Calculated properties

Within r2SCAN+rVV10 with HSE06 band edges, the ZrSeS/PtS₂ vdW heterojunction is found to have a conduction band offset (ZrSeS relative to PtS₂) of -0.592 eV.
Pm-3m LaCd(111) on P-6m2 InSe(0001) was studied in r2SCAN+rVV10, where its shortest film–substrate distance equals 2.79 Å and its interface dipole barrier equals -3.16 eV.
Within r2SCAN+rVV10, the RuAl(100) [Pm3̄m]/Te₄O₉(0001) [R3̄] interface (remark: this method failed a lab check: work of separation) is found to have an interface separation energy of 2.14 J/m².
Within HSE06 with spin–orbit coupling, In0.0625Al0.9375N/Al0.9375Ga0.0625N on GaN(0001) is found to have a conduction band offset (Al₀.₉₃₇₅Ga₀.₀₆₂₅N relative to In₀.₀₆₂₅Al₀.₉₃₇₅N) of 0.271 eV, a theoretical energy gap of In₀.₀₆₂₅Al₀.₉₃₇₅N of 4.72 eV and a theoretical energy gap of Al₀.₉₃₇₅Ga₀.₀₆₂₅N of 4.93 eV.
the β-Ga₀.₇₅Al₁.₂₅O₃/β-Al₁.₅In₀.₂₅Ga₀.₂₅O₃ interface, (001) orientation, at the in-plane lattice constant of β-Al₀.₅Ga₁.₅O₃ was studied in a dielectric-dependent hybrid with spin–orbit coupling, where its conduction band offset (β-Al1.5In0.25Ga0.25O3 relative to β-Ga0.75Al1.25O3) equals -0.261 eV, its theoretical energy gap of β-Ga0.75Al1.25O3 equals 6.49 eV and its theoretical energy gap of β-Al₁.₅In₀.₂₅Ga₀.₂₅O₃ equals 6.31 eV.
Within r2SCAN+rVV10, the Mo(110)/rutile-type SiO₂(100) interface is found to have a film–substrate separation of 1.88 Å.
Within HSE06 with spin–orbit coupling, the GaP₀.₀₆₂₅As₀.₉₃₇₅/AlAs interface, (001) orientation, at the in-plane lattice constant of GaAs is found to have a conduction band offset (AlAs relative to GaP0.0625As0.9375) of 0.0507 eV, a valence band offset (GaP0.0625As0.9375 relative to AlAs) of 0.566 eV, a theoretical energy gap of GaP0.0625As0.9375 of 1.35 eV and a theoretical energy gap of AlAs of 1.97 eV.
Within r2SCAN+rVV10, the SnS₂(0001) [P3̄m1]/ZrO₂(111) [Fm3̄m] interface is found to have an interface separation energy of 0.451 J/m², a shortest film–substrate distance of 3.23 Å and an interface dipole barrier of -0.464 eV.
monoclinic BaAs₂P in C2/m was studied in HSE06, where its theoretical minimum direct energy gap equals 0.46 eV and its theoretical band gap in the presence of spin-orbit coupling equals 0.34 eV.
the Ga₀.₉₃₇₅Al₀.₀₆₂₅N/AlN interface, (0001) orientation, at the in-plane lattice constant of AlN was studied in HSE06 with spin–orbit coupling, where its conduction band offset (AlN relative to Ga0.9375Al0.0625N) equals 1.35 eV, its theoretical energy gap of Ga0.9375Al0.0625N equals 3.45 eV and its theoretical energy gap of AlN equals 5.64 eV.
Within HSE06 with r2SCAN's spin-orbit shift, antimonene on WSTe is found to have a theoretical energy gap of WSTe of 1.65 eV and a theoretical energy gap of antimonene of 1.47 eV.
Within r2SCAN+rVV10, the TiN(100) [Fm3̄m]/Rb₂PtC₂(101̄0) [P3̄m1] interface (remark: this method failed a lab check: work of separation) is found to have an interface separation energy of 0.292 J/m².